First-principles data

Si at the Cu(111)/Ti(0001) coincidence interface, 0.66 nm² of interface per solute atom, supercell with 4:3 surface cells, rotation angle 30°, in-plane strains in Ti of -0.6% and -0.6% | r2SCAN (remark: not checked against measurements; an idealized interface, with no sites tried inside the Ti; the conductor would break within itself first) | free-surface segregation energy of a solute from a substitutional site in bulk Cu to the Cu fracture surface (negative if bound) -0.45 eV